{"compound": "free-standing Hf0.5Zr0.5O2 slab (parent phase: polar orthorhombic Pca21, orientation: (100), cation layers: 6)", "system": "polar axis c, Hf and Zr in alternate planes, 1×2 cell, bare, doped with 1 Ce for Hf per 51 Å² cell, dopants in the outermost cation layer at the face with the lower vacuum level before doping", "method": "one-shot HSE06 on r2SCAN+rVV10 orbitals and geometries", "remark": "not checked against measurements; the doped film is only metastable; includes a lasting rearrangement of the host; the k-mesh can miss a band edge", "ionisation energy (face with the higher vacuum level before doping) [eV]": 8.36, "ionisation energy (face with the lower vacuum level before doping) [eV]": 7.81, "electron affinity (face with the higher vacuum level before doping) [eV]": 3.90, "electron affinity (face with the lower vacuum level before doping) [eV]": 3.35, "computed band gap (counting any surface states) [eV]": 4.5}
{"compound": "a free-standing (110) film of 4 cation layers cut from rutile (P42/mnm) SnO2", "system": "2×1 cell, with 2 × (O added as a peroxide) on each face per 43 Å² cell", "method": "one-shot HSE06 on r2SCAN+rVV10 orbitals and geometries", "remark": "this method missed its lab check; the k-mesh can miss a band edge", "ionisation energy (from the bulk band edge, mean of both faces) [eV]": 9.41}
{"compound": "free-standing (0001) film of hexagonal La2O3, space group P-3m1, 6 cation layers thick", "system": "Miller indices for a 3.9 × 3.9 × 6.1 Å cell, 2×2 supercell, unpassivated, 2 Sr_La + 1 V_O per 53 Å² cell, dopants in the subsurface cation layer", "method": "one-shot HSE06 on r2SCAN+rVV10 orbitals and geometries", "remark": "not checked against measurements; the k-mesh can miss a band edge", "ionisation energy (face near the dopants) [eV]": 6.36, "ionisation energy (far face) [eV]": 6.18, "electron affinity (face near the dopants) [eV]": 1.56, "electron affinity (far face) [eV]": 1.38, "computed band gap (counting any surface states) [eV]": 4.8}
{"compound": "c-CeO2(110) (fluorite, Fm-3m, free-standing slab, 8 cation layers)", "system": "under +2% biaxial strain, clean surfaces", "method": "one-shot HSE06 on r2SCAN+rVV10 orbitals and geometries", "remark": "not checked against measurements; the k-mesh can miss a band edge", "ionisation energy (mean of both faces) [eV]": 5.74}
{"compound": "6-cation-layer free-standing (10-10) slab of hexagonal wurtzite GaN (P63mc)", "system": "2×1 lateral cell (33 Å²), no adsorbates, 1 substitutional Y at Ga sites, dopants in the film centre", "method": "one-shot HSE06 on r2SCAN+rVV10 orbitals and geometries", "remark": "not checked against measurements; the k-mesh can miss a band edge", "ionisation energy (face with the higher vacuum level) [eV]": 6.54, "ionisation energy (face with the lower vacuum level) [eV]": 6.34, "electron affinity (face with the higher vacuum level) [eV]": 3.71, "electron affinity (face with the lower vacuum level) [eV]": 3.50, "computed band gap (counting any surface states) [eV]": 2.8}
{"compound": "6-cation-layer free-standing (10-10) slab of hexagonal wurtzite AlN (P63mc)", "system": "bare 3×2 supercell of 92 Å² with 1 Lu substituting for Al, dopants in cation layer 2 from the surface", "method": "one-shot HSE06 on r2SCAN+rVV10 orbitals and geometries", "remark": "not checked against measurements; the k-mesh can miss a band edge; 4f levels left out", "ionisation energy (face near the dopants) [eV]": 6.26, "ionisation energy (far face) [eV]": 6.46, "electron affinity (face near the dopants) [eV]": 2.45, "electron affinity (far face) [eV]": 2.64, "computed band gap (counting any surface states) [eV]": 3.8}
{"compound": "a free-standing (0001) film of 4 cation layers cut from hexagonal (P-3m1) La2O3", "system": "indexed on a 3.9 × 3.9 × 6.1 Å cell, 2×2 cell, with 3 × (O replaced by NH) on each face per 53 Å² cell", "method": "HSE06 on r2SCAN+rVV10 geometries", "remark": "not checked against measurements; sensitive to the arrangement of H; the k-mesh can miss a band edge", "ionisation energy (mean of both faces) [eV]": 5.20, "electron affinity (mean of both faces) [eV]": 0.93, "computed band gap (counting any surface states) [eV]": 4.3}
{"compound": "m-HfO2 (-111) slab in vacuum (P21/c, 6 cation layers)", "system": "with 2 H2O taken up on each face, doped with 1 Si for Hf per 44 Å² cell, dopants in the second cation layer", "method": "one-shot HSE06 on r2SCAN+rVV10 orbitals and geometries", "remark": "not checked against measurements; sensitive to the arrangement of H; the k-mesh can miss a band edge", "ionisation energy (face near the dopants) [eV]": 6.60, "ionisation energy (far face) [eV]": 7.29, "electron affinity (face near the dopants) [eV]": 0.84, "electron affinity (far face) [eV]": 1.53, "computed band gap (counting any surface states) [eV]": 5.8}